Computed values

| compound | space group | functional | result |
|---|---|---|---|
| Ag<sub>3</sub>In<sub>4</sub>AsS<sub>6</sub> | R3 | DFT-r2SCAN | ρ<sub>calc</sub> 4.95 g/cm^3; formation energy ΔE<sub>cp</sub> relative to the most competing phases 6 meV per atom; atomisation energy per atom 3.32 eV atom⁻¹ |
| Zr<sub>2</sub>TiCu<sub>3</sub> | P6<sub>3</sub>/mmc | DFT-r2SCAN | ρ<sub>calc</sub> 7.29 g/cm^3; formation energy ΔE<sub>cp</sub> relative to the most competing phases 48 meV per atom; D(E<sub>F</sub>) 0.57 per eV per atom |
| ordered Hf<sub>1.5</sub>Zr<sub>0.5</sub>B<sub>3</sub> | Amm2 | DFT-r2SCAN | ρ<sub>calc</sub> 10.25 g/cm^3; formation energy ΔE<sub>cp</sub> relative to the most competing phases 14 meV per atom; atomisation energy per atom 7.16 eV atom⁻¹; D(E<sub>F</sub>) 0.23 per eV per atom |
| Ba4GaSb3O12 | I41/amd | r2SCAN+rVV10 | ρ<sub>calc</sub> 6.93 g/cm^3; formation energy ΔE<sub>cp</sub> relative to the most competing phases 24 meV per atom; atomisation energy per atom 5.08 eV atom⁻¹ |